Simulation summary

According to DFT (LDA), MgNa4Te2BrCl in I4mm, no. 107 (remark: doubtful: the cell and its end members may not have kept one structure) has an enthalpy of mixing ΔH_mix from the I4/mmm end members Na4MgTe2Cl2 and Na4MgTe2Br2 of -1.193 meV per atom.